DFT-r2SCAN run on 3C-SiC (F-43m), B on Si's site next to C on Si's site, 3C polytype, charge +1, Cs symmetry, local vibrational mode: the 4th highest of 6, mostly of atoms other than the defect's C and B, in a phonon gap (remark: the structure may be metastable in r2SCAN) finished: fractional contribution to the mode kinetic energy from one C neighbor 1.50 Å from the defect's C = 0.20, fraction of the mode's kinetic energy on one C atom 1.63 Å from the defect C (larger fraction of 2 such atoms) = 0.16, kinetic energy distribution (KED) fraction for one carbon atom in the vicinity of the defect = 0.13, fractional contribution to the mode kinetic energy from the lesser contributor of 2 carbon atoms 1.63 Å from the defect's carbon = 0.10, kinetic energy fraction of the mode localized on a C neighbor at 1.64 Å from the defect B = 0.03
DFT-r2SCAN run on wurtzite gallium(III) nitride (P6_3mc, hexagonal), nearest-neighbor Be_i–Mg_Ga pair, charge +1, Cs symmetry, local vibrational mode: the 2nd highest of 8 finished: fractional contribution of the defect's beryllium atom to the kinetic energy of the mode = 0.59, fraction of the mode's kinetic energy on one N atom 1.67 Å from the defect Be atom = 0.07, fraction of the mode's kinetic energy on one N atom 1.66 Å from the defect Be atom = 0.07, fraction of the mode's kinetic energy on one N atom 1.71 Å from the defect Be atom = 0.06, kinetic energy fraction of the mode localized on a Mg neighbor at 2.26 Å from the defect Be = 0.04, angle between the c axis and the displacement of the defect Be atom = 87 degrees